First-principles data

r2SCAN run on GeGa4Se7 (Pc, No. 7), V_Ga× (site 1 of 4), calculated in a cell of 48 atoms finished: average outward displacement of the defect's nearest neighbors = -0.230 Å, largest host-atom relaxation distance = 0.963 Å
r2SCAN run on Ti4Sb4TeSe3 (C2, No. 5) finished: Te–neighbour distance averaged over the 4 closest atoms = 2.868 Å, Se–neighbour distance averaged over the 4 closest atoms = 2.795 Å
r2SCAN run on Ti2W (I4/mmm, No. 139), B_i×, 27-atom simulation cell, Ti-rich chemical potentials finished: formation energy E_f = -0.13 eV
r2SCAN run on RaCd2P2 (I4/mmm, No. 139), Cd_i×, calculated in a cell of 25 atoms finished: calculated largest energy gap near the Fermi level = 0.321 eV, calculated HOMO-LUMO energy gap ΔEHL = 0.000 eV
rev-vdW-DF2+U run on KHO (P21/c, No. 14), Cu_i×, calculated in a cell of 24 atoms finished: cell spin magnetic moment = 0.959 μ_B, largest on-site spin moment = 0.178 μ_B
r2SCAN run on NiGaSn (F-43m, No. 216), V_Ni×, calculated in a cell of 24 atoms finished: average outward displacement of the defect's nearest neighbors = -0.019 Å, largest host-atom relaxation distance = 0.117 Å
r2SCAN run on Mg2HgZn3Te6 (P3m1, No. 156), V_Te× (site 3 of 6), vs. pure elements, 36 atoms/cell finished: formation energy E_f = 1.26 eV
r2SCAN run on thortveitite-type cobalt(II) pyrophosphate, (110) slab, 5.0 Å thick finished: magnetization M = 0.55 μB/atom
PET-OMat-S (machine-learned potential) run on ZrReSe4 (P-1, No. 2), V_Re×, vs. pure elements, 36 atoms/cell (remark: doubtful: it includes the strain energy of another functional's geometry) finished: formation energy E_f = 2.62 eV
r2SCAN run on disilicon carbide (P2/m, No. 10) finished: lattice constant a = 4.608 Å, b = 3.117 Å, cell parameter along the c axis = 10.72 Å, density = 2.941 g/cm^3, avg. NN distance rNN = 1.927 Å, β (conventional cell) = 90.97 deg
MVS run on AgS2 (Fmmm, No. 69), 2D slab, 2-layer finished: electron affinity = 5.55 eV
SOGGA run on ordered Cd0.4Zn0.6Se (R3m, No. 160), (11-20) slab, 6.1 Å thick (remark: doubtful: it includes the strain energy of another functional's geometry) finished: surface formation energy = 0.38 J/m^2
PBEsol run on Ba2Pd4CuSn3 (P-4m2, No. 115), Sr_Ba, 1 in every 8 substituted finished: N(E) within ~0.4 eV of EF = 0.563 states/eV per atom
r2SCAN run on Ca2Ge3O8 (C2/m), (110) surface, 10.3 Å film finished: electron affinity = 3.13 eV
r2SCAN run on Ba5GaSi2 (I4/mcm, No. 140), Si_i×, calculated in a cell of 32 atoms finished: N(E) within ~0.4 eV of EF = 0.724 states/eV per atom
r2SCAN+rVV10 run on Co5Pd3 (R3m, No. 160), (11-20) slab, 6.5 Å thick finished: magnetization M = 1.35 μB/atom